DFT results

1. Zr4AuIn3 in P4/mmm: DFT-PBEsol frequency of the lowest Γ-point optical mode (negative values denote imaginary frequencies) 54.27 cm-1, phonon-induced electrical resistivity parallel to the basal plane at 300 K 18.03 uOhm cm, c-axis ρe-ph at 300 K 65.64 uOhm cm, electronic MFP λe (T = 300 K) 7.283 nm
2. Zr2TiSe4Te2 in C2/m: rVV10 frequency of the lowest Γ-point optical mode (negative values denote imaginary frequencies) 53.68 cm-1
3. VGa in Cmcm: DFT-PBEsol frequency of the lowest Γ-point optical mode (negative values denote imaginary frequencies) 39.58 cm-1
4. MgPb5 in P-62m: DFT (r2SCAN) frequency of the lowest Γ-point optical mode (negative values denote imaginary frequencies) 17.82 cm-1
5. GaInAsSb in P3m1: DFT-PBEsol frequency of the lowest Γ-point optical mode (negative values denote imaginary frequencies) 25.61 cm-1
6. InHfSb in P4/nmm: PET-OMat-S (machine-learned potential) frequency of the lowest Γ-point optical mode (negative values denote imaginary frequencies) 70.23 cm-1
7. WMoPd4 in P4/mmm: DFT-PBEsol frequency of the lowest Γ-point optical mode (negative values denote imaginary frequencies) 68.07 cm-1
8. Gd2AsN in P4/mmm: DFT-PBEsol frequency of the lowest Γ-point optical mode (negative values denote imaginary frequencies) -175.0 cm-1